Formula & Symmetry & Case & Theory & Result \\
\hline
Cr4CaC4 (100) surface & I4/m & - & RPBE & adsorption energy of H by RPBE -0.57 eV \\
Ga6Zr5 & Cmmm & - & r²SCAN & bulk modulus 121 GPa \\
InCdSbTe & Pmn2_1 & - & HSE06+D3 & volume 33.4 Å³ per atom \\
Mg2AsN3 & Cmc2_1 & - & HSE06 & calculated least direct gap 4.29 eV; calculated band gap with spin-orbit coupling 4.16 eV; density 3.85 g/cm³; energy above competing phases -87 meV/atom \\
Pt17La27Ge (001) surface & P1 & - & r²SCAN & surface energy 0.83 J/m² \\
ordered SrHgSe0.125S1.875 & P1 & - & r²SCAN & bulk modulus 20 GPa \\
ZrFeCo & Imma & - & r²SCAN & spin polarisation of the current, negative for the minority spin 27 %; lowest plasma frequency of any direction 3.38 eV; highest plasma frequency of any direction 3.64 eV; resistivity times mean free path 13.3 10⁻¹⁶ Ω m²; resistivity times mean free path, along the best axis 12.7 10⁻¹⁶ Ω m²; resistivity times mean free path, along the worst axis 14.5 10⁻¹⁶ Ω m² \\
MgB7 (magnesium heptaboride) & Imma & Pt substituting for B & the study of a defect (r2SCAN, against HSE06's band edges) & defect's formation energy in mid-gap, under the growth that favours it 4.03 eV \\
P4O3S6 & P2_1/m & Se substituting for P & the study of a defect in HSE06 (with r2SCAN+rVV10's lattice and size correction) & defect's donor level by HSE06, below the conduction-band bottom 3.03 eV; defect's acceptor level by HSE06, above the valence-band top 2.13 eV; defect's deepest level by HSE06, from the nearer band edge 2.07 eV \\
TlRbSe3 & P2_1/c & - & r2SCANh & calculated least direct gap 1.77 eV; calculated band gap with spin-orbit coupling 1.74 eV; density 4.78 g/cm³; energy above competing phases 42 meV/atom \\
CePdAs & P63/mmc & - & r2SCAN+rVV10 & energy of formation -1.31 eV per atom \\
Al2Pt2Y & I4/mmm & - & r²SCAN & bulk modulus 136 GPa \\